RhSi (rhodium silicide) (Pnma), one S atom captured by the Rh monovacancy, S next to 4 Si and 1 Rh | DFT (r2SCAN) (remark: not checked against measurements) | binding energy Eb between the vacancy and the S interstitial (zero-point vibrations omitted, positive if binding is favourable) 3.36 eV | E_bind(S_i–vacancy) incl. ZPE (attraction positive) 3.39 eV